[phonons alone in PBEsol, with the spins held in order, at 300 K] α-iron: resistivity due to electron-phonon scattering at room temperature = 5.92 μΩ cm, electron mean free path due to electron-phonon scattering at room temperature = 11.0 nm [measured: resistivity = 10 μΩ cm (bcc, 273 K)]
[phonons alone in PBEsol, with the spins held in order, at 300 K] FeCo8 (I4/mmm, tetragonal): resistivity due to electron-phonon scattering at room temperature = 2.40 μΩ cm, electron mean free path due to electron-phonon scattering at room temperature = 61.2 nm
[phonons alone in PBEsol, with the spins held in order, at 300 K] Fe8Co2Ga (R3m, rhombohedral): resistivity due to electron-phonon scattering at room temperature = 16.32 μΩ cm, electron mean free path due to electron-phonon scattering at room temperature = 16.5 nm
[the Boltzmann equation for a metal (on r²SCAN's electron-phonon coupling, with PBEsol's spin-orbit correction)] LaTe (P63/mmc), spin-orbit: if heavy: resistivity due to electron-phonon scattering at room temperature = 41.67 μΩ cm, phonon-limited resistivity at room temperature along the most conductive direction (r2SCAN, with any spin-orbit correction) = 26.32 μΩ cm, ratio of worst-direction to best-direction resistivity in r2SCAN, after any SOC correction = 2.24, r2SCAN electron mean free path at room temperature, including any spin-orbit correction = 6.6 nm, Drude momentum relaxation time of electrons at room temperature in r2SCAN, with any spin-orbit coupling correction included = 13.1 fs, ρ(300 K) for 8 nm × 8 nm wire (r2SCAN, SOC-corrected where applicable) = 36.4 μΩ cm [measured: LaTe (NaCl type, Fm-3m): resistivity = 50 μΩ cm]
[phonons alone in r²SCAN, at 300 K] Sc2AsS (I4_1/amd, tetragonal), spin-orbit: if heavy: resistivity due to electron-phonon scattering at room temperature = 18.95 μΩ cm, r2SCAN electron mean free path at room temperature, including any spin-orbit correction = 7.8 nm
[phonons alone in r²SCAN, at 300 K] Zr2Mo2C3 (R-3m), spin-orbit: if heavy: resistivity due to electron-phonon scattering at room temperature = 31.02 μΩ cm, r2SCAN electron mean free path at room temperature, including any spin-orbit correction = 3.8 nm
[the Boltzmann equation for a metal (on r²SCAN's electron-phonon coupling, with PBEsol's spin-orbit correction)] TaRhGa (P6_3/mmc, hexagonal), spin-orbit: if heavy: resistivity due to electron-phonon scattering at room temperature = 26.55 μΩ cm, phonon-limited resistivity at room temperature along the most conductive direction (r2SCAN, with any spin-orbit correction) = 16.07 μΩ cm, ratio of worst-direction to best-direction resistivity in r2SCAN, after any SOC correction = 2.45, r2SCAN electron mean free path at room temperature, including any spin-orbit correction = 4.5 nm, Drude momentum relaxation time of electrons at room temperature in r2SCAN, with any spin-orbit coupling correction included = 6.4 fs, ρ(300 K) for 8 nm × 8 nm wire (r2SCAN, SOC-corrected where applicable) = 18.9 μΩ cm
[phonons alone in r²SCAN, at 300 K] ScZr4N5 (C2/m, monoclinic), spin-orbit: if heavy: resistivity due to electron-phonon scattering at room temperature = 16.59 μΩ cm, r2SCAN electron mean free path at room temperature, including any spin-orbit correction = 5.7 nm
[phonons alone in r²SCAN, at 300 K] BaPd2Zn2 (I4/mmm, tetragonal), spin-orbit: if heavy: resistivity due to electron-phonon scattering at room temperature = 13.44 μΩ cm, r2SCAN electron mean free path at room temperature, including any spin-orbit correction = 13.8 nm
[the Boltzmann equation for a metal (on r²SCAN's electron-phonon coupling, with PBEsol's spin-orbit correction)] HfTaAlC (P6_3mc, hexagonal), spin-orbit: if heavy: resistivity due to electron-phonon scattering at room temperature = 18.56 μΩ cm, phonon-limited resistivity at room temperature along the most conductive direction (r2SCAN, with any spin-orbit correction) = 17.07 μΩ cm, ratio of worst-direction to best-direction resistivity in r2SCAN, after any SOC correction = 1.32, r2SCAN electron mean free path at room temperature, including any spin-orbit correction = 11.1 nm, Drude momentum relaxation time of electrons at room temperature in r2SCAN, with any spin-orbit coupling correction included = 17.6 fs, ρ(300 K) for 8 nm × 8 nm wire (r2SCAN, SOC-corrected where applicable) = 35.5 μΩ cm
[phonons alone in PBEsol, with the spins held in order, at 300 K] Cu2MnTe3 (Imm2): resistivity due to electron-phonon scattering at room temperature = 51.66 μΩ cm, electron mean free path due to electron-phonon scattering at room temperature = 3.97 nm
[the Boltzmann equation for a metal (on r²SCAN's electron-phonon coupling, with PBEsol's spin-orbit correction)] indium monotelluride-II, spin-orbit: if heavy: resistivity due to electron-phonon scattering at room temperature = 24.54 μΩ cm, phonon-limited resistivity at room temperature along the most conductive direction (r2SCAN, with any spin-orbit correction) = 24.54 μΩ cm, ratio of worst-direction to best-direction resistivity in r2SCAN, after any SOC correction = 1.00, r2SCAN electron mean free path at room temperature, including any spin-orbit correction = 5.2 nm, Drude momentum relaxation time of electrons at room temperature in r2SCAN, with any spin-orbit coupling correction included = 4.6 fs, ρ(300 K) for 8 nm × 8 nm wire (r2SCAN, SOC-corrected where applicable) = 34.8 μΩ cm